Computed values

Al2SeS (space group P-3m1, trigonal), free-standing 2D crystal, 1L by PET-OMAD-S+D3(BJ) (machine-learned potential) → formation energy -0.66 eV/atom
Ge3Sn2SiN8 (space group R-3m) by DFT-PBEsol → formation energy -0.21 eV/atom
alpha-cristobalite SiO2 (space group P41212, tetragonal) by DFT-PBEsol → formation energy -2.77 eV/atom [measured: formation enthalpy -909.5 kJ/mol (α-cristobalite, 298 K)]
HfTiSi4 (space group Amm2) by revPBE (remark: doubtful: it includes the strain energy of another functional's geometry) → formation energy -0.53 eV/atom
Sr2HfTiO6 (strontium hafnium titanium oxide) (space group Fm-3m, cubic) by DFT-PBE → formation energy -3.20 eV/atom
Ta5As4 (tantalum arsenide) (space group I4/m, tetragonal) by PET-OMat-S (machine-learned potential) → formation energy -0.49 eV/atom
Zr-Ni-In compound Zr2Ni2In (space group P4/mbm, tetragonal) by MACE-MPA-0 (machine-learned potential) → formation energy -0.51 eV/atom
wurtzite MgO by DFT-PBE → formation energy -2.66 eV/atom [measured: MgO (Fm-3m): formation enthalpy -601.23 kJ/mol (298 K, combustion calorimetry)]
Ti4Si3Ge (space group Fmmm) by DFT-r2SCAN → formation energy -0.51 eV/atom
t-HfO2 by DFT (LDA) (remark: doubtful: it includes the strain energy of another functional's geometry) → formation energy -3.85 eV/atom [measured: HfO2 (phase not stated): formation enthalpy -1140 kJ/mol (293 K)]
PtNiSi2 (space group Pmc21) by DFT-PBEsol → formation energy -0.67 eV/atom
Ca3GeS (space group Pnma, orthorhombic) by DFT-PBEsol (remark: doubtful: it includes the strain energy of another functional's geometry) → formation energy -1.26 eV/atom
TaNb5C2N4 (space group Cm, monoclinic) by DFT-PBE → formation energy -0.89 eV/atom
Pb8Se5S3, free-standing 2D crystal by DFT (LDA) → formation energy -0.23 eV/atom
orthorhombic NiGe (space group Pnma, orthorhombic) by DFT-PBE → formation energy -0.31 eV/atom
Zr-Cr-Ru compound ZrCrRu2 (space group P4/mmm, tetragonal) by PET-OMat-S (machine-learned potential) → formation energy -0.13 eV/atom
ZrTaSnS6 (zirconium tantalum tin sulfide) (space group Cm, monoclinic) by DFT (LDA) (remark: doubtful: it includes the strain energy of another functional's geometry) → formation energy -1.15 eV/atom
ScAl3N4 (scandium aluminum nitride) (space group Cm, monoclinic) by DFT-PBE → formation energy -1.38 eV/atom
chalcopyrite ZnGeP2 (space group I-42d) by DFT (LDA) (remark: doubtful: it includes the strain energy of another functional's geometry) → formation energy -0.20 eV/atom [measured: formation enthalpy -96.7 kJ/mol]
Mg-Ni-Zn-Sn compound Mg2NiZnSn2 (space group R3m, rhombohedral) by DFT (LDA) (remark: doubtful: it includes the strain energy of another functional's geometry) → formation energy -0.17 eV/atom
Sr2ZrTiO6 (space group P4mm) by DFT-PBE → formation energy -3.19 eV/atom
TiIrSi2 (space group P21/m) by DFT-r2SCAN → formation energy -0.63 eV/atom
TaGeSi (space group Cm, monoclinic) by DFT-PBEsol → formation energy -0.38 eV/atom
Cd2SSe (space group Pmn21, orthorhombic) by DFT (LDA) → formation energy -0.60 eV/atom
Mo2WGeSi5 (space group Cm) by rSCAN (remark: doubtful: it includes the strain energy of another functional's geometry) → formation energy -0.33 eV/atom
W2Se3S (space group Cm, monoclinic), free-standing 2D crystal, 1L by PBE+D3(BJ) → formation energy -0.55 eV/atom
Li2TaNbO6 (lithium tantalum niobium oxide) (space group R3, rhombohedral) by MS2 (remark: doubtful: it includes the strain energy of another functional's geometry) → formation energy -2.63 eV/atom
HfSiC2 (space group R3m, rhombohedral) by rev-vdW-DF2 (remark: doubtful: it includes the strain energy of another functional's geometry) → formation energy -0.10 eV/atom
SrCaMg2O8 (strontium calcium magnesium oxide) (space group P-1, triclinic) by MACE-MPA-0 (machine-learned potential) → formation energy -1.93 eV/atom
In2Al2S5O (space group C2, monoclinic) by DFT-r2SCAN → formation energy -1.14 eV/atom
Ru-Rh-Co compound Ru2RhCo2 (space group R3m, rhombohedral) by DFT-PBEsol → formation energy 0.16 eV/atom
Cd4ZnTe5 (space group R3m) by optB88-vdW (remark: doubtful: it includes the strain energy of another functional's geometry) → formation energy -0.42 eV/atom